{"formula": "hexagonal VW7Se16", "sg": "P-6m2", "xc": "r2SCAN+rVV10", "remark": "the magnetic order is undecided", "largest atomic magnetic moment [μ_B]": 0.42, "magnetisation μ0M [T]": 0.01, "Fermi-level spin polarization magnitude [%]": 19, "energy gain of the FM state over the most stable alternative spin configuration [meV per magnetic atom]": 0.0}
{"formula": "Sc5SnTe5", "sg": "C2/m", "xc": "r2SCAN+rVV10", "average volume per atom [Å^3/atom]": 27.1}
{"formula": "tetragonal KZnAsO4", "sg": "I-4", "xc": "HSE06", "calculated smallest direct band-gap energy Eg,dir [eV]": 5.45}
{"formula": "TaFePt6", "sg": "P4/mmm", "xc": "r2SCAN", "calculated band gap [eV]": 0.00}
{"formula": "(0001) hexagonal Hf2ZnN surface", "sg": "P63/mmc", "xc": "RPBE", "adsorption energy of intact CO (RPBE) [eV]": -2.17}
{"formula": "trigonal GST-225", "xc": "derived from HSE06, and from the study of doping limits (r2SCAN+rVV10, against HSE06's band edges)", "energy span from the hole-doping limit to the electron-doping limit [eV]": -0.02}
{"formula": "rhombohedral C60 polymer (carbon)", "sg": "R-3m", "case": "point defect Ge_C", "xc": "r2SCAN+rVV10, against HSE06's band edges", "acceptor level position above Ev [eV]": 1.17, "ionization energy of the deepest defect level, measured from the nearer band edge [eV]": 0.15, "defect PL peak position [eV]": 0.99, "defect capture barrier Eb (classical) [eV]": 1.39}
{"formula": "(10-1) brannerite-type manganese(II) metavanadate surface", "xc": "r2SCAN+rVV10", "H2O adsorption energy with the functional used in this calculation [eV]": -0.92}